First-principles data

formula & method & remark & energy of the transition state for crossing the sheet, with the free atom as zero [eV] \\
\hline
single Ni atom on freestanding pristine monolayer 1T-PtSe₂ & rev-vdW-DF2 on r²SCAN+rVV10 geometries & the same calculation in r2SCAN+rVV10 missed its lab check; may not be converged & -1.57 \\